rhombohedral Sb3 Se4(101̄1) slab in R3̄m, no. 166, terminated by Se over Sb, Se and Sb / r²SCAN+rVV10 / surface energy per unit area 0.30 J/m^2
orthorhombic Cu3 Nb1 S2 Se2 in Cmm2, no. 35, Cu vacancy (V_Cu), site 2a at 0 0 0, in the growth that favours it most / r²SCAN with HSE06 band edges / E_form (EF at midgap) 0.15 eV
monoclinic Al2 As4 Ba2 Ca1 in C2/m, no. 12, La at the Ba position (La_Ba), in the growth that favours it most / r²SCAN+rVV10 with HSE06 band edges / E_form (EF at midgap) 0.48 eV
monoclinic Ga2 In1 Te3 in C2/m, no. 12, Ga vacancy (V_Ga), site 4i at 0.24 0 0.29 / r²SCAN+rVV10 with HSE06 band edges (remark: further charges may be stable) / number of unpaired electrons (q = -1) 0.00 / number of unpaired electrons (q = -2) 1 / number of unpaired electrons (q = -3) 0.00